First-principles data

Q: What does HISS give for the (010) ordered In$_{0.5}$Ga$_{0.5}$P surface (Cm) (d$_{slab}$ = 10.0 Å)?
A: The ionization potential is 5.95 eV.

Q: What does r²SCAN+rVV10 give for Ge on the Ga site in Ni$_2$GaO$_4$ (I4$_1$/amd) (1-in-4 replacement)?
A: The density of states within about 0.4 eV of the Fermi level is 0.363 states/eV per atom, the spin polarisation near the Fermi level is 88.05 %, the net spin moment of the cell is 13 μB and the largest spin moment on one atom is 1.444 μB.

Q: What does hybrid DFT (HSE06) give for the (110) Co$_2$AlSi surface (P4/mmm) (d$_{slab}$ = 15.2 Å) (remark: doubtful: it includes the strain energy of another functional's geometry)?
A: The surface energy is 2.12 J/m².

Q: What does r²SCAN+rVV10 give for Sn2BiSbSe6 (R3)?
A: The volume is 28.9 Å³ per atom.